Computed values

With r²SCAN, we obtain for V3Sb4 (C2/m) a magnetization M of 0.00 μB per atom.